First-principles data

diamond cubic Si [Fd-3m], vacancy of Si next to interstitial H, charge 0, spin 1/2, about Cs symmetry, nucleus: Si with 4 Si at 2.36 Å, 5.9 Å from the atom with the most spin, mean of 2 alike | PBEsol on HSE06 geometries | net spin on the atom (in its Voronoi cell): 0.017 electrons
monoclinic HfO2 [P21/c], In on Hf's site, charge 0, spin 1/2, about C1 symmetry, nucleus: Hf with 7 O at 2.05 to 2.25 Å, 2.11 Å from the atom with the most spin | DD-PBE0 on HSE06 geometries (remark: a lower, rearranged state exists) | net spin on the atom (in its Voronoi cell): -0.007 electrons
4H-carborundum, substitutional Ti on the Si site (Ti_{Si}), 4H polytype, charge -1, spin 1/2, on the quasi-cubic site of Si, about C1 symmetry, nucleus: Si with 4 C at 1.84 to 1.90 Å, 3.18 Å from the atom with the most spin, the higher in isotropic coupling's size of 2 such | HSE06 (remark: not fully relaxed; sensitive to the k-mesh) | net spin on the atom (in its Voronoi cell): 0.014 electrons | net s spin on the atom (in its PAW sphere): 0.004 electrons | net p spin on the atom (in its PAW sphere): 0.004 electrons | net d spin on the atom (in its PAW sphere): 0.001 electrons